Calculated properties

formula, symmetry, case, experimental value, theory, remark, surface energy [J/m2]
orthorhombic C2GeSi3, No. 44, "(100)-oriented surface, 6.5 Å film", -, r²SCAN, doubtful: it includes the strain energy of another functional's geometry, 1.55
trigonal titanium(IV) oxide (TiO2), No. 152, "(10-11)-oriented surface, 7.8 Å film", "TiO2 (rutile, P42/mnm): mean surface energy 2.2 J/m² (surface enthalpy)", LDA, doubtful: it includes the strain energy of another functional's geometry, 0.28
α-elemental gallium, -, "(010)-oriented surface, 15.3 Å film", Ga (Cmce): mean surface energy 0.77 J/m² (293 K), GGA-PBE, doubtful: it includes the strain energy of another functional's geometry, 0.79
anti-CdI2-type ditantalum carbide, -, "(10-10)-oriented surface, 13.5 Å film", -, GGA-PBE, -, 3.63
Zn3SSe2, Cmc21, "(100) surface, 17.6 Å film", -, r²SCAN, -, 0.39
gold (Au), -, "(111)-oriented surface, 18.8 Å film", Au (Fm-3m): mean surface energy 1.41 J/m² (near melting point), r²SCAN, doubtful: it includes the strain energy of another functional's geometry, 0.79
AuSbTe2, R3m, "(11-20) surface, 6.2 Å film", -, PET-MAD-S 1.6 (machine-learned potential), -, 0.38
tetragonal Mg2N4SiSn, No. 82, "(100)-oriented surface, 9.5 Å film", -, GGA-PBE, -, 2.76
orthorhombic iron diantimonide (FeSb2), No. 58, "(010)-oriented surface, 9.6 Å film", -, GGA-PBE, doubtful: it includes the strain energy of another functional's geometry, 1.03
monoclinic BaCClNS, No. 11, "(010)-oriented surface, 4.6 Å film", -, LAK, doubtful: it includes the strain energy of another functional's geometry, 0.29
trigonal AuInNiSn, No. 156, "(11-20)-oriented surface, 8.4 Å film", -, GGA-PBE, -, 0.83
rhombohedral rubidium hexafluoroarsenate(V) (RbAsF6), No. 148, "(11-20)-oriented surface, 7.6 Å film", -, PBEsol+D3(BJ), doubtful: it includes the strain energy of another functional's geometry, 0.19